According to rev-vdW-DF2, adsorbed CH$_3$N(CH)CH$_3$ on Ru(0001) (remark: this method missed its lab check; some starts fell apart, so it may be short-lived) has a formation energy (against CH4(g), NH3(g) and H2(g)) of 1.91 eV. According to DD-PBE0, a molecule of N$_2$ occupying an interstice of the amorphous InGaZnO$_4$ network (site next to a void, relaxing at q = 0 to an N$_2$ molecule with no N–metal bonds, Fermi level at the CBM, referenced to gas-phase N$_2$) (remark: a learned potential made the glass; not checked against measurements; without dispersion; one site in one model) has a formation energy (charge 0) of 1.42 eV.